Computed values

PBEsol gives Pd2CuAl in I4/mmm a mean atomic volume of 13.4 A^3/atom.
PBEsol gives ordered Ba0.5Sr0.5Fe2P2 in Cmmm a mean atomic volume of 16.6 A^3/atom.
PBEsol gives WRuCoNi in Pmmm a mean atomic volume of 12.3 A^3/atom.
GAM predicts that PdSi2 in Fm-3m has a mean atomic volume of 15.5 A^3/atom.